Computed values

At the DFT-r2SCAN level, Ca2MnAlS5 [Cmc21] shows an average on-site plus induced spin moment μs per Mn of 4 Bohr magnetons.
According to r2SCAN+rVV10, BaSrSn2Se4 [P2/m] has an elastic stiffness C11 of 79.7 GPa, an elastic stiffness C12 of 25.1 GPa, an elastic stiffness C13 of 38.9 GPa, an elastic stiffness C22 of 79.0 GPa, an elastic stiffness C23 of 38.7 GPa and an elastic stiffness C33 of 73.2 GPa.
According to DFT-r2SCAN, Zn2AlAsO6 [C2/c] has a mean Bader charge on zinc atoms of 1.36 e, a mean Bader charge on aluminum atoms of 2.59 e, a mean Bader charge on arsenic atoms of 2.87 e and a mean Bader charge on oxygen atoms of -1.36 e.
At the DFT-r2SCAN level, CaRuRh2Ga4 [R-3m] shows an imaginary part of the interband dielectric function at 0.5 eV of 22, an imaginary part of the interband dielectric function at 0.75 eV of 33, an imaginary part of the interband dielectric function at 1 eV of 21, an imaginary part of the interband dielectric function at 1.25 eV of 22, an imaginary part of the interband dielectric function at 1.5 eV of 22 and an imaginary part of the interband dielectric function at 2 eV of 18.